First-principles data

According to DFT (PBEsol), MnFe8Pd3 [Pmmm] has an electronic DOS in a window of about ±0.4 eV centered on the Fermi energy of 0.941 states/eV per atom, a spin polarization P close to the Fermi level of -43.19 % and a largest local spin magnetic moment μ_spin of 3.392 μB.

According to DFT (r2SCAN), a neutral V_Ra center in RaSr3S4 [Cmmm] (32-atom cell) has a mean outward NN displacement Δr around the defect of 0.081 Å and a greatest distance moved by any host atom of 0.111 Å.

At the hybrid DFT (HSE06) level, PbCd2SeTe2 [Cm] shows a calculated electronic band gap of 1.91 eV.

According to hybrid DFT (HSE06), In4TeS3 [Fmm2] has an average nearest-neighbor distance around S (CN = 2) of 2.493 Å.

At the MACE-MPA-0 (machine-learned potential) level, a neutral V_In center (next to 1 Ga, 1 S and 4 Te) in In3GaTeS3 [Pm] (32-atom cell, from the pure elements) (remark: doubtful: it relaxed to a cell whose proportions differ from the given one's by over 8%) shows a defect formation energy of 1.56 eV.

At the HSE12s level, the (010) surface of Sc5Se4S [Immm] (8.0 Å film) shows a work function φ of 2.74 eV.

According to DD-RSH-CAM, a Sb_Si center in Ag2ZnSiTe4 [I-42m] (1 in 5) (remark: doubtful) has a calculated maximum gap around the Fermi energy of 0.585 eV and a net spin magnetisation per cell of 1 μB.

At the r2SCAN+SOC level, a (110) slab of platinum digermanide [Pnnm] (16.9 Å film) (remark: doubtful: it includes the strain energy of another functional's geometry) shows a γ_surf of 1.00 J/m^2.

At the sX-LDA level, the (001) surface of SrP2 [P21/c] (5.9 Å film) (remark: doubtful: it includes the strain energy of another functional's geometry) shows a γ_surf of 0.67 J/m^2.

According to PBEsol+DMFT, Co2PdNiTe6 [R3] has a largest persistent d-electron local moment in the paramagnet of 0.216 μB and a maximum equal-time d-shell moment of 1.372 μB.

At the optB88-vdW level, Hf5CN4 [C2/m] (remark: doubtful: it includes the strain energy of another functional's geometry) shows a formation energy of -1.91 eV/atom.

At the DFT (PBEsol) level, a Pd_Ni center (4-fold site) in Sr2IrNi3Sn4 [P-4m2] (1 in 12) shows an electronic DOS in a window of about ±0.4 eV centered on the Fermi energy of 0.594 states/eV per atom.

According to vdW-DF-cx, a 2D slab of PbBi2S4 [R-3m] (1 layer) has an EA of 5.33 eV.

At the DFT (r2SCAN) level, GaScInN3 [Cc] shows an effective mass of electrons of 0.32 mₑ.

At the MACE-MPA-0 (machine-learned potential) level, LiZrAu4 [F-43m] shows a bulk modulus B_0 of 108 GPa.

At the SCAN level, a (010) slab of brookite titania [Pbca] (4.6 Å film) (remark: doubtful: it includes the strain energy of another functional's geometry) shows a γ_surf of 0.98 J/m^2. When TiO2 (brookite, Pbca) is measured, the mean surface energy is 1 J/m² (calorimetry).

According to DFT (r2SCAN), AgCuIn2TeS3 [Cm] has a volumetric mass density of 5.226 g cm⁻³, a mean nearest-neighbour distance of 2.420 Å, a unit-cell parameter a of 8.167 Å, a lattice parameter b of 8.336 Å, a c-axis lattice parameter of 7.059 Å and a conventional unit-cell parameter β of 124.3 °.

According to DFT (r2SCAN), InGa6As7 [I-4m2] has a unit-cell parameter a of 4.045 Å and a c-axis lattice parameter of 40.24 Å.

At the TPSS level, SnGe11 [Pmm2] shows an electronic DOS in a window of about ±0.4 eV centered on the Fermi energy of 0.048 states/eV per atom.

At the DFT (PBEsol) level, a (010) slab of AuCuF6 [P2_1/c] (8.3 Å film) shows a γ_surf of 0.46 J/m^2.

According to r2SCAN+SOC, a (0001) slab of Sr2PtSn6 [P-3m1] (12.0 Å film) has a work function φ of 4.32 eV.

According to DFT (LDA), an O_N center (site 3 of 4) in Y3Sc3In2N8 [R-3m] (1 in 24) (remark: doubtful: it includes the strain energy of another functional's geometry) has a substitution energy of -2.97 eV.

According to r2SCAN+D3(BJ)-ATM, a (100) slab of K3OBr [P4/mbm] (14.5 Å film) has an EA of 0.62 eV.

At the SevenNet-0 (machine-learned potential) level, Rb2AsOF5 [I4mm] shows an atomic volume of 18.6 Å³/atom.